tetragonal Ti8Ir2AgAu (space group I4/mmm) by DFT (LDA) (remark: doubtful: it includes the strain energy of another functional's geometry) => energy of mixing from Ti4IrAu and Ti4IrAg in the P4/mmm structure -3.070 meV/atom